Simulation summary

## rhombohedral Cu₃Mg₂S₄Te (R3m, no. 160), uniaxially strained by +3% along [0001]
PBEsol results
remark: without LO-TO splitting
maximum zone-center phonon frequency (no LO-TO splitting): 394 cm^-1

## trigonal F₆GaInSn (P3, no. 143)
r2SCAN+rVV10 results
remark: doubtful; without LO-TO splitting
maximum zone-center phonon frequency (no LO-TO splitting): 535 cm^-1